Simulation summary

[DFT (r2SCAN)] Cd8SeS3Te4 in Pm (remark: doubtful: it includes the strain energy of another functional's geometry): energy of mixing from Cd2SeTe and Cd2STe in the R3m structure = 0.538 meV/atom